Formula & Symmetry & Case & Method & Total spin-up minus spin-down population of the Ir atoms [electrons] & Total spin-up minus spin-down population of the O atoms [electrons] & Total spin-up minus spin-down population of the Si atoms [electrons] \\
\hline
α-quartz SiO$_{2}$ & P3$_{2}$21, No. 154 & Ir substituting for Si ($\mathrm{Ir_{Si}}$), spin-1/2 center with charge +2 and roughly C2 symmetry & PBEsol on HSE06 geometries & 0.43 & 0.56 & 0.01 \\